Computed values

| Compound | Functional | Result |
|---|---|---|
| F-43m GaP(110) on R-3 Y6WO12(10-11), fit 2 | r2SCAN+rVV10 with HSE06 band edges | valence band lineup (GaP measured from Y6WO12) 2.62 eV; conduction band lineup (GaP measured from Y6WO12) 0.416 eV |
| PbSe(110) (Fm-3m)/ScPdSb(110) (F-43m) | r2SCAN+rVV10 with HSE06 band edges | valence band lineup (PbSe measured from ScPdSb) -0.997 eV; conduction band lineup (PbSe measured from ScPdSb) -1.09 eV |
| Ba2ZnSb2(010) (Ibam)/CdAs2O6(10-10) (P-31m) | r2SCAN+rVV10 with HSE06 band edges | valence band lineup (Ba2ZnSb2 measured from CdAs2O6) 4.64 eV; conduction band lineup (Ba2ZnSb2 measured from CdAs2O6) 1.03 eV |
| I-42d CuBS2(110) on P63mc CdSe(10-10) | r2SCAN+rVV10 with HSE06 band edges | valence band lineup (CuBS2 measured from CdSe) 0.556 eV; conduction band lineup (CuBS2 measured from CdSe) 1.83 eV |
| F-43m InAs(110) on Pnma GeS(100) | r2SCAN+rVV10 with HSE06 band edges | valence band lineup (InAs measured from GeS) 0.0124 eV; conduction band lineup (InAs measured from GeS) -1.39 eV |
| TlSbTe2(10-14) (R-3m)/AlInN2(100) (Pmc2_1) [wurtzite (11-20)] | r2SCAN+rVV10 with HSE06 band edges | valence band lineup (TlSbTe2 measured from AlInN2) 1.68 eV; conduction band lineup (TlSbTe2 measured from AlInN2) -0.727 eV |
| Y3TaO7(010) (C222_1)/Bi2TeO6(010) (Cmce) | r2SCAN+rVV10 with HSE06 band edges | valence band lineup (Y3TaO7 measured from Bi2TeO6) -0.0314 eV; conduction band lineup (Y3TaO7 measured from Bi2TeO6) 2.07 eV |
| Fm-3m RbI(100) on Pm-3m RbAu(110), fit 2 | r2SCAN+rVV10 with HSE06 band edges | valence band lineup (RbI measured from RbAu) -2.78 eV; conduction band lineup (RbI measured from RbAu) 1.64 eV |